Calculated properties

- Cl diffusion along the coincidence interface of Mo(110) with bcc Ta(110), matched at 9:8 surface cells, rotated by 19.5°, Ta strained by 1.1% and 1.1%: r²SCAN (remark: this method missed its lab check; an idealized interface; metastable, as the host can rebuild around the defect; the defect probably lies lower away from the interface; an atom of the conductor has entered the other material) E$_{seg}$ relative to the most stable bulk Mo site (negative = bound) -1.85 eV
- P diffusion along the Mo(110)/Ti-terminated TiN(111) coincidence interface, matched at 14:13 surface cells, rotated by 0.8°, TiN strained by 0.2% and -2.7%: PBEsol (remark: the same calculation in r2SCAN missed its lab check; an idealized interface) E$_{seg}$ relative to the most stable bulk Mo site (negative = bound) -0.77 eV
- H transport along the coincidence interface of Mo(110) with TaN(0001) of WC type, Ta-terminated, matched at 15:14 surface cells, rotated by 0.4°, TaN strained by 1.4% and -0.7%: r²SCAN (remark: this method missed its lab check; an idealized interface) E$_{seg}$ relative to the most stable bulk Mo site (negative = bound) -0.83 eV
- H diffusion along the Σ7 (321)[-111] symmetric tilt grain boundary in bcc Mo: r²SCAN (remark: this method missed its lab check) E$_{seg}$ relative to the most stable bulk Mo site (negative = bound) -0.80 eV
- H diffusion along the coincidence interface of Mo(110) with Ru(0001), matched at 15:16 surface cells, rotated by 24.7°, Ru strained by 3% and 0.9%: RPBE (remark: the same calculation in r2SCAN missed its lab check; an idealized interface) E$_{seg}$ relative to the most stable bulk Mo site (negative = bound) -0.48 eV